Calculated properties

## wurtzite gallium mononitride, As-for-N substitution
DD-RSH-CAM results
ZPL of the conduction-band-to-defect transition (initial charge state +1): 2.65 eV
lattice reorganization energy λ (e⁻ capture, initial q = +1): 0.51 eV
mean phonon energy ħω for electron capture at q = +1: 61 meV
lower limit of the Huang-Rhys parameter for electron capture at q = +1: 8.4
classical energy barrier to non-radiative electron capture by the defect in charge state +1: 2.24 eV
PL peak position for radiative electron capture by the +1 charge state: 2.14 eV

## Ta_3 supported on hydroxylated α-Al2O3 (0001) with 15.3 bridging OH/nm², lowest total energy among the structures sampled, no cluster-surface reaction
r2SCAN+rVV10 results
remark: this method missed its lab check; rests on an intact structure that is metastable against reacting with the surface
energy released per atom when isolated adatoms aggregate into the cluster (positive if exothermic): 2.51 eV
binding energy of one atom to the rest of the adsorbed cluster, relative to an isolated adatom (positive if bound): 4.17 eV
energy per atom above the bulk-metal reference: 4.30 eV
mean adsorption energy per atom relative to free atoms (positive = exothermic): 4.01 eV

## the aqueous cleavage of the Ge-Ge bond of GeH(GeH3)F-GeH3 (a cluster model of germanium) by water, 3 further explicit waters, in pure water, associative path
PBE0-D3(BJ)/SMD//B3LYP-D4 results
remark: this method missed its lab check; no saddle was found, so a constrained structure stands in for it; in ωB97M-V/SMD it lies below a neighboring minimum, so is no barrier from that side
Gibbs free energy change at 25 °C from the separated reactants to transition state 1 (Ge-O bond-forming step): 21.3 kJ mol⁻¹

## ruthenium monoaluminide (Pm-3m), freestanding 0.78 nm (111) film, 9 atomic layers thick, Al-terminated top and bottom, top side covered with 6.5 ordered H adatoms per nm²
PBEsol on rescaled r2SCAN geometries results
remark: this method missed its lab check on elements' work functions
WF (avg. of top and bottom faces): 4.67 eV

## free-standing (001) slab of polar orthorhombic (Pca21) HfO2 with 6 cation layers, polar axis c, 1×2 cell, with 2 × (OH⁻ added on the positive face and H⁺ added on the negative face), doped with 1 N for O and 1 F for O per 52 Å² cell, dopants in the outermost cation layer at the polarization's positive face
r2SCAN on r2SCAN+rVV10 geometries results
remark: not checked against measurements; includes a lasting rearrangement of the host
solution energy (taking up HF and NH3 and giving off H2O): 0.662 eV per N

## non-polar orthorhombic (Pbcn) HfO2 with Gd on 12.5% of the cation sites, Ti on 6.25% of the cation sites and compensating vacancies on 3.12% of the O sites, stress-free, one quasi-random Hf26Gd4Ti2O62 cell
r2SCAN meta-GGA results
remark: not checked against measurements
pseudocubic lattice parameter, shortest axis: 5.019 Å
bpc (apc ≤ bpc ≤ cpc): 5.238 Å
largest of the three pseudocubic cell lengths: 5.703 Å

## amorphous oxide of In and Ga in the atomic ratio 1:2, O atom (bonded to 1 In and 2 Ga; 2.98 Å from the defect) at an O vacancy holding one H (charge +1; as H on metal; the missing O was bonded to 1 In and 2 Ga; nearest metals Ga at 1.9 Å, Ga at 2.0 Å, In at 2.3 Å, In at 3.3 Å and Ga at 3.5 Å)
HSE06 on r2SCAN geometries results
remark: such values missed their lab check; a learned potential made the glass
C_Q (e²qQ/h) of ¹⁷O: 4.55 MHz

## dimer-reconstructed Si(100)-(2×1) surface with each dimer atom capped by one F, etch step (*Ge)2SiF2 → the surface without it + SiF2(g) (SiF2 leaving; once the site has reacted with 1 F2; Ge in place of two of the site's Si neighbours), lateral cell area of 1.18 nm²
rev-vdW-DF2//r2SCAN+rVV10 results
remark: not checked against measurements
reaction energy with the adsorbed products as the final state: 1.76 eV